{"formula": "In7SrK2", "sg": "#63", "xc": "r²SCAN", "density [g/cm^3]": 5.34, "formation energy ΔEcp relative to the most competing phases [meV atom⁻¹]": -8, "atomization energy per atom [eV atom⁻¹]": 2.41, "electronic density of states at the Fermi level N(EF) [per eV per atom]": 0.24}
{"formula": "In6Bi17SbO36", "sg": "#1", "xc": "r²SCANh", "volume [Å³/atom]": 16.5}
{"formula": "ZnAgCa", "sg": "#12", "xc": "OFR2", "total magnetic moment per atom [μ_B/atom]": 0.00}
{"formula": "Th3Al4", "sg": "Immm", "xc": "r²SCAN+rVV10", "remark": "the magnetic order is undecided", "largest atomic magnetic moment [μB]": 0.18, "μ0M [T]": 0.07, "spin polarization ratio at the Fermi energy (absolute value) [%]": 9, "magnetic energy difference ΔE = E_other − EFM (lowest-energy other order) [meV per magnetic atom]": 2}
{"formula": "La4B2N5(111) surface", "sg": "#12", "xc": "r²SCAN", "E_vac − EF [eV]": 2.30}
{"formula": "Ba8PrCr7F40", "sg": "P1", "xc": "r²SCAN+U", "density [g/cm^3]": 4.88}
{"formula": "Pd2K2Sb", "sg": "#129", "xc": "r²SCAN", "formation energy [eV atom⁻¹]": -0.27}
{"formula": "Ag8WGe7Si8P24", "sg": "#8", "xc": "r²SCANh", "formation energy [eV atom⁻¹]": -0.06}
{"formula": "CuYSrS3", "sg": "#62", "xc": "HSE06", "total magnetic moment per atom [μ_B/atom]": 0.00}
{"formula": "Hg3Rh2Sc3(10-10) surface", "sg": "#189", "xc": "r²SCAN", "surface energy [J/m^2]": 1.28}
{"formula": "PdHfSi(210) surface", "sg": "#62", "xc": "r²SCAN", "surface energy [J/m^2]": 1.87}
{"formula": "PbHf15Ge16", "sg": "#8", "xc": "r²SCAN", "calculated Eg [eV]": 0.00}
{"formula": "α-TeO2", "sg": "P41212", "case": "Zn on Te's site", "xc": "the study of a defect (r²SCAN, against HSE06's band edges, with one trapped carrier's self-interaction removed)", "defect formation energy at mid-gap under the most favorable growth conditions [eV]": 1.20}
{"formula": "Zr2Tc", "sg": "Cmcm", "xc": "r²SCAN", "G [GPa]": 59, "Young modulus [GPa]": 154}
{"formula": "Ag2CaO4", "sg": "#88", "xc": "r²SCAN", "formation energy [eV atom⁻¹]": -1.12}
{"formula": "LiAu2Si", "sg": "Pnma", "xc": "r²SCAN", "formation energy [eV atom⁻¹]": -0.32}